Calculated properties

PBE0-D3(BJ) on r2SCAN+rVV10 geometries predicts that the reaction Ta-O + H2S → Ta-SH + H-O of one molecule with one Ta-O bond in amorphous phase of Ta2O5 (at one Ta–O–Ta linkage of 133°, 1.94 Å breaking bond selected for a low-energy final state, target Ta bonded to 6 O, leaving O to 2 Ta) (remark: the same calculation in r2SCAN+rVV10 missed its lab check on reaction energies; a learned potential made the glass; other bonds change too; the search is unsure in glasses with a metal; the attacked bond doesn't fully break) has a product-state energy with the free molecule plus empty glass as the zero of energy (negative = more stable) of -0.19 eV.
r2SCAN+rVV10 predicts that the reaction B(C2H5)2* → BH(C2H5)* + C2H4(g) (β-hydride elimination; the group's β H atom goes to the B atom that bore the alkyl) at the two atoms of one dimer (Ge-B(C2H5)2 and Ge-H) on otherwise H-covered Ge(001)-2×1 (2.56 nm² cell) (remark: not checked against measurements) has a reaction energy with products at infinite separation of 1.72 eV.
rev-vdW-DF2 on r2SCAN+rVV10 geometries gives the reaction Si-O + H2S → Si-SH + H-O of one molecule with one Si-O bond in H-free amorphous silicon oxycarbide with 9 at.% C (Si42C10O64 model) (for one representative 1.63 Å Si–O bond, attacked Si coordinated by 4 O, leaving O by 2 Si, Si–O–Si angle 134°) (remark: the same calculation in r2SCAN+rVV10 missed its lab check on reaction energies; the glass is a bond-switching model) a product-state energy with the free molecule plus empty glass as the zero of energy (negative = more stable) of 1.53 eV.
rev-vdW-DF2 predicts that Al(N(CH3)2)Cp* → Al(N(CH3)2)* + Cp* on Al/Ru-terminated RuAl(110) (* = adsorbed) (remark: this method puts whole depositions too far uphill; an adsorbate's ring lies on the surface, and has nearly left its metal) has an energy of reaction with all species adsorbed separately of -0.13 eV.